{"formula": "Ga4Al3N7", "sg": "R3m", "xc": "PET-MAD-S 1.6 (machine-learned potential)", "shear modulus (Hill average) [GPa]": 119.3, "Young's modulus (Hill average) [GPa]": 297.1, "Poisson's ratio (Hill average)": 0.245, "Vickers hardness (empirical estimate) [GPa]": 18.02, "longitudinal speed of sound in a polycrystal [km/s]": 8.448, "transverse speed of sound in a polycrystal [km/s]": 4.911}
{"formula": "NiAsO3", "sg": "R3c", "xc": "SevenNet-l3i5 (machine-learned potential)", "remark": "not the ground state", "shear modulus (Hill average) [GPa]": 41.23, "Young's modulus (Hill average) [GPa]": 113.7, "elastic constant C11 [GPa]": 239.6, "elastic constant C12 [GPa]": 132.8, "elastic constant C13 [GPa]": 111.5, "elastic constant C33 [GPa]": 220.1}
{"formula": "LuSc2N3", "sg": "Immm", "xc": "PBE", "shear modulus (Hill average) [GPa]": 148.0, "Young's modulus (Hill average) [GPa]": 351.5, "Poisson's ratio (Hill average)": 0.188, "longitudinal speed of sound in a polycrystal [km/s]": 7.441, "transverse speed of sound in a polycrystal [km/s]": 4.614, "elastic Debye temperature [K]": 657.6}
{"formula": "InBP2", "sg": "R3m", "xc": "PET-OMat-S (machine-learned potential)", "shear modulus (Hill average) [GPa]": 44.10, "Young's modulus (Hill average) [GPa]": 111.8, "elastic constant C11 [GPa]": 115.3, "elastic constant C12 [GPa]": 38.05, "elastic constant C13 [GPa]": 61.10, "elastic constant C33 [GPa]": 217.8}
{"formula": "rocksalt ZnO", "sg": "Fm-3m", "xc": "LAK", "shear modulus (Hill average) [GPa]": 75.33, "Young's modulus (Hill average) [GPa]": 199.6, "elastic constant C11 [GPa]": 267.6, "elastic constant C12 [GPa]": 151.0, "elastic constant C44 [GPa]": 89.43, "expt.": "ZnO (P63mc): Young's modulus = 122 GPa (single crystal); ZnO (wurtzite, P63mc): shear modulus = 45 GPa"}
{"formula": "Zr3CN", "sg": "R3c", "xc": "PET-OMAD-S (machine-learned potential)", "shear modulus (Hill average) [GPa]": 98.86, "Young's modulus (Hill average) [GPa]": 243.5, "elastic constant C11 [GPa]": 282.1, "elastic constant C12 [GPa]": 92.73, "elastic constant C13 [GPa]": 69.82, "elastic constant C33 [GPa]": 331.6}
{"formula": "Fe2PtNi", "sg": "P3m1", "xc": "SevenNet-0 (machine-learned potential)", "shear modulus (Hill average) [GPa]": 44.90, "Young's modulus (Hill average) [GPa]": 126.8, "elastic constant C11 [GPa]": 292.6, "elastic constant C12 [GPa]": 233.1, "elastic constant C13 [GPa]": 176.8, "elastic constant C33 [GPa]": 393.4}
{"formula": "MnFe2Pd4Pt5", "sg": "Pmm2", "xc": "SevenNet-l3i5 (machine-learned potential)", "shear modulus (Hill average) [GPa]": 80.29, "Young's modulus (Hill average) [GPa]": 213.9, "Poisson's ratio (Hill average)": 0.332, "longitudinal speed of sound in a polycrystal [km/s]": 4.679, "transverse speed of sound in a polycrystal [km/s]": 2.347, "elastic Debye temperature [K]": 318.6}
{"formula": "CdS", "sg": "R-3m", "case": "on the lattice of MnS", "xc": "MACE-MPA-0 (machine-learned potential)", "shear modulus (Hill average) [GPa]": 47.73, "Young's modulus (Hill average) [GPa]": 131.9, "elastic constant C11 [GPa]": 332.3, "elastic constant C12 [GPa]": 113.1, "elastic constant C44 [GPa]": 25.25, "Poisson's ratio (Hill average)": 0.382, "expt.": "unstrained CdS (P63mc): Poisson's ratio = 0.38; unstrained CdS (hexagonal, P63mc): shear modulus = 15 GPa (polycrystal, 293 K), Young's modulus = 42 GPa (293 K, polycrystal average from single-crystal data)"}
{"formula": "Pb5S2Se3", "sg": "R-3m", "xc": "PET-OMat-S (machine-learned potential)", "shear modulus (Hill average) [GPa]": 24.11, "Young's modulus (Hill average) [GPa]": 61.75, "elastic constant C11 [GPa]": 77.80, "elastic constant C12 [GPa]": 26.24, "elastic constant C13 [GPa]": 37.20, "elastic constant C33 [GPa]": 65.68}
{"formula": "C11b FeAl2", "xc": "MACE-MPA-0 (machine-learned potential)", "shear modulus (Hill average) [GPa]": 97.21, "Young's modulus (Hill average) [GPa]": 237.0, "elastic constant C11 [GPa]": 218.6, "elastic constant C12 [GPa]": 114.8, "elastic constant C13 [GPa]": 98.05, "elastic constant C33 [GPa]": 208.4}
{"formula": "Ta2TiVC4", "sg": "Pmmm", "xc": "PET-OMat-S (machine-learned potential)", "shear modulus (Hill average) [GPa]": 180.8, "Young's modulus (Hill average) [GPa]": 447.5}